compound & case & functional & remark & Co 2p3/2 core-level binding energy relative to E_F (calibrated against one experimental peak) [eV] \\
\hline
bare Co(0001) slab & surface Co atom (bonded to 9 Co, and to O of the adsorbate; level with the adsorbate-free surface's top heavy atom; one of 3 alike) beside reacted SOCl2 (split into S (on Co), O (on Co) and 2 × Cl (on Co)), adsorption density 1.19 nm⁻² & PBEsol ΔSCF on r2SCAN+rVV10 geometries & its calibration, in a metal, may not carry over; other products may be lower; about the mean of a spin-split line & 778.36 \\